crystal & symmetry & case & method & remark & result \\
\hline
Re_Zr point defect in suspended monolayer 1T-ZrS$_2$ & - & - & r2SCAN+rVV10 & such values missed their lab check & (0/1-) level relative to the valence band maximum 1.52 eV; (0/1-) level's depth below the conduction band minimum 0.01 eV; ε(0/-1) − E$_{vac}$ -5.28 eV; (1-/2-) level relative to the valence band maximum 1.90 eV; (1-/2-) level's depth below the conduction band minimum -0.37 eV; ε(-1/-2) − E$_{vac}$ -4.90 eV \\
TaCpN(CO) adsorbed on N-terminated ε-TaN(10-11) & - & - & optB88-vdW//rev-vdW-DF2 & the same calculation in rev-vdW-DF2 missed its lab check & formation energy with Ta(s), CH$_4$(g), H$_2$O(g), NH$_3$(g) and H$_2$(g) as reference species 3.01 eV \\
a free-standing (001) film of 10 cation layers cut from rutile (P42/mnm) TiO2 & - & 2×2 cell, with 4 NH3 taken up on each face per 84 Å² cell & r2SCAN+rVV10 & not checked against measurements; sensitive to the arrangement of H & magnitude of the vacuum-level offset between the two faces 0.01 eV; change in ionization potential relative to the bare film (from the bulk VBM, averaged over both surfaces) -1.98 eV \\
Ru(chd)(CO)2 adsorbed on Ru/Si-terminated CsCl-type RuSi(110) & - & chd: 1,3-cyclohexadiene & rev-vdW-DF2 & - & q$_{Bader}$(ads) -0.38 e; adsorption-induced work function shift Δφ for a surface area of 1.7 nm² per adsorbate -0.46 eV; upper end of the adsorbate's harmonic vibrational spectrum 3107 cm^-1 \\
c-BP & - & O-on-P substitution, atoms exchanged with reservoirs of the pure elements & r2SCAN with HSE06 band edges & not checked against measurements & formation energy for E$_F$ in the middle of the band gap 1.18 eV; favoured charge state with the Fermi energy at the middle of the band gap 0.00 e \\
elementary step Ir(C$_2$H$_4$)(CO)$_3$* + * → Ir(CO)$_3$* + C$_2$H$_4$* on Ir(111) & - & - & harmonic transition-state theory on optB88-vdW//rev-vdW-DF2 & the same calculation in rev-vdW-DF2 missed its lab check on barriers; a ligand is bound by another atom than usual; an earlier saddle may be higher & base-10 logarithm of the forward reaction rate constant in s⁻¹ at 200 °C 3.2; base-10 logarithm of the forward reaction rate constant in s⁻¹ at 300 °C 5.1; base-10 logarithm of the forward reaction rate constant in s⁻¹ at 400 °C 6.4 \\
TiAlN$_2$ & I4$_1$/amd, tetragonal & W-on-Al substitution, ordered alloy & r²SCAN & - & Bader charge on W 1.60 e; atomic magnetic moment of tungsten 0.0 μB; defect relaxation volume 3.3 Å^3; closest W-N contact 2.10 Å \\
gaseous ZnHMe⁺ & - & doublet, cation of: hydrido(methyl)zinc & ωB97X-D3(BJ) & - & ZPVE 1.045 eV; ω$_{min}$ (harmonic) 233 cm^-1; highest harmonic frequency 3229 cm^-1 \\